Calculated properties

- CaBi, (10-10) thin film, approximately 13 Å thick, with Ba on the outermost Ca sites: rVV10 (remark: doubtful) work function φ 1.9 eV
- ScTi4In5 (P4/mmm, #123), (110) surface plane, 8.5 Å thick film: HSE06 work function φ 3.9 eV
- MnCoS2 (P-4m2, #115), 2D sheet, 2-layer slab: TM work function φ 4.9 eV
- MgIrP (P2_1/c, #14), (010) surface plane, 10.3 Å thick film: LDA work function φ 4.4 eV
- Sc2Pd2Sn (P4/mbm, #127), (100) surface plane, 15.0 Å thick film: r2SCAN+SOC work function φ 3.4 eV
- TaWS3Te (Cm, #8), 2D sheet, 2-layer slab: r2SCAN+D3(BJ) (remark: doubtful) work function φ 5.8 eV
- Ti2IrSi2 (C2/m, #12), (010) surface plane, 3.9 Å thick film: r2SCAN+SOC work function φ 4.5 eV
- L12 VPd3, (111) surface plane, 4.4 Å thick film: LDA (remark: doubtful) work function φ 5.3 eV
- Sc2PTe2, Cl(Te) defect in a sheet, 7.14% Cl doping: r²SCAN work function φ 5.7 eV
- V8Ni (I4/mmm, #139), (100) surface plane, 4.3 Å thick film: HSE06 (remark: doubtful: the cells may be in different spin or electronic states, so their differences needn't come from the stated change) work function φ 3.7 eV
- Ir2CoAl, (11-20) thin film, film thickness ~8 Å: PBEsol work function φ 4.7 eV
- PbNbF6 (Fm-3m, #225), (110) surface plane, 9.4 Å thick film: PBEsol work function φ 3.5 eV
- ordered Ca3Ga0.5Al0.5 (I4/mmm, #139), (100) surface plane, 10.5 Å thick film: PBEsol work function φ 2.9 eV
- V4Pt (R-3m, #166), (10-11) surface plane, 7.0 Å thick film: PBEsol work function φ 3.6 eV
- Sr3RhIn3Sn2 (P-62m, #189), (10-10) surface plane, 20.0 Å thick film: HISS work function φ 3.2 eV
- indium bismuthide (P-6m2, #187), (11-20) surface plane, 15.4 Å thick film: PBEsol work function φ 3.9 eV